{"compound": "amorphous SiO2 surface at a coverage of 4.1 OH per nm²", "system": "Zr atom (bonded to 4 Cl, and to 2 O of the surface) of intact adsorbed ZrCl4, coverage = 0.69/nm2", "method": "PBEsol ΔSCF on r2SCAN+rVV10 geometries", "remark": "not checked against measurements; one small patch, and a learned potential made the glass; the surface is metastable, as it has a lower form; less sure for a transition metal in a compound", "Zr 3d5/2 CLS relative to Zr coordinated to 4 Cl in an isolated ZrCl4 molecule [eV]": -1.25}
{"compound": "pristine (-111) facet of m-ZrO2", "system": "surface Zr atom (bonded to 6 O, and to O of the adsorbate; 1.2 Å below the adsorbate-free surface's top heavy atom) beside reacted H2O (split into OH (on Zr) and H (on O)), coverage = 0.75/nm2", "method": "r2SCAN ΔSCF on r2SCAN+rVV10 geometries", "remark": "its lab check passed, but had no case like this; other products may be lower; less sure for a transition metal in a compound", "Zr 3d5/2 binding energy shift relative to the substrate peak [eV]": -0.16, "initial-state Zr 3d5/2 chemical shift referenced to the substrate signal [eV]": -0.33, "Zr 3d5/2 XPS shift due to final-state effects, measured from the substrate's own peak [eV]": 0.17}